First-principles data

1. polar Pca2_1 HfO$_2$(001) slab between two NiSi$_2$(110) electrodes held at the same potential, 8 cation planes thick, fluorite-type NiSi2 strained to fit the film, abrupt single-domain model, polarization counted from cubic fluorite, polarized from bottom to top, with one O moved from the film's outermost layer into the electrode at the top interface, one per 79 Å², neutral cell: r2SCAN+rVV10 (remark: not checked against measurements) electrons transferred from defect to bottom-electrode atoms (Bader) -0.29, excess Bader electron count due to the defect, summed over the top electrode's own atoms -0.12, AIM charge of the moved O -1.60 e, z-depth of the moved O relative to the electrode's first metal plane (positive into the electrode) 2.41 Å
2. a shorted capacitor of polar (Pca21) Hf0.5Zr0.5O2 (111) between Ir(111) electrodes, 6 cation planes thick, ordered alloy, fcc Ir strained to fit the film, abrupt single-domain model, polarization counted from cubic fluorite, polarized from bottom to top, with one O vacancy just above cation plane 1 from the bottom (by its place in the cubic fluorite), on a site that is threefold in the bulk, one per 45 Å², neutral cell: r2SCAN+rVV10 (remark: not checked against measurements) electrons transferred from defect to bottom-electrode atoms (Bader) 0.91, excess Bader electron count due to the defect, summed over the top electrode's own atoms 0.00